{"formula": "alpha-quartz SiO2", "case": "v_O–Mg_Si center, charge 0, atom: O with 3 Si at 1.77 to 1.82 Å, 1.8 Å from the defect", "xc": "r2SCAN ΔSCF", "remark": "such values missed their lab check; an unsure alignment", "O 1s binding energy shift with respect to the pristine bulk [eV]": 2.48, "initial-state contribution to the O 1s core-level shift relative to the perfect crystal [eV]": 2.89}
{"formula": "non-crystalline InGaZnO4", "case": "Ga atom (neighbours O at 1.82, 1.84, 1.85 and 1.90 Å; nearest metal Ga at 3.01 Å; 3.55 Å from the defect) at interstitial H (charge +1; as a hydroxyl; nearest metals Ga at 2.4 Å, In at 2.6 Å, Ga at 2.8 Å, Ga at 2.9 Å and Zn at 3.0 Å)", "xc": "r2SCAN ΔSCF", "remark": "not checked against measurements; a learned potential made the glass; includes a lasting rearrangement of the glass; without the cell's charged background, about 0.2 eV higher per unit of positive charge", "gallium 2p core-level binding energy minus its mean value in the film without defects [eV]": 0.29}